Computed values

Crystal & Symmetry & Case & Theory & Result & experimental value \\
\hline
tetragonal Ti$_{4}$MnRu$_{3}$ & P4/mmm, tetragonal & (110) facet & DFT (r2SCAN) & adsorption energy of OH by r2SCAN -2.28 eV; adsorption energy of Cl by r2SCAN -2.52 eV; adsorption energy of Cl less that of OH by r2SCAN -0.238 eV & - \\
Sc2Tc & I4/mmm & - & DFT-PBEsol & density 5.36 g/cm³; energy above competing phases 12 meV/atom; states at Fermi level 1.05 per eV per atom & - \\
hexagonal Fe$_{7}$Rh & P-6m2, hexagonal & - & DFT (r2SCAN) & elongation of the equilibrium shape 1.02; flatness of the equilibrium shape 1; mean surface energy of the equilibrium shape 1.93 J/m²; formation energy of a 5 nm particle 0.285 eV per atom; sphericity of the equilibrium shape 0.96; share of the equilibrium shape on {0001} 0.3 % & - \\
tetragonal Ho$_{2}$PtGa$_{8}$ & P4/mmm, tetragonal & (113) facet & DFT (r2SCAN) & surface energy 0.9 J/m2 & - \\
monoclinic AlPO$_{4}$ (aluminum phosphate) & P2$_{1}$, monoclinic & - & DFT (r2SCAN) & density 2.20 g/cm³; energy above competing phases 10 meV/atom; cohesive energy 5.91 eV/atom & AlPO4 (phase not stated): density = 2.59 g/cm³ (288 to 298 K) \\
CrB-type HfAl & - & (112) facet & DFT (r2SCAN) & work function 4.0 eV & - \\
NbSn & P63/mmc & (11-22) surface & DFT (r2SCAN) & surface energy 0.4 J/m2 & - \\
Co2AlSi2 & P-3m1 & - & DFT (r2SCAN) & elongation of the equilibrium shape 1.03; flatness of the equilibrium shape 1; share of the equilibrium shape on its main form of face 39 %; mean surface energy of the equilibrium shape 1.83 J/m²; formation energy of a 5 nm particle -0.272 eV per atom; sphericity of the equilibrium shape 0.92 & - \\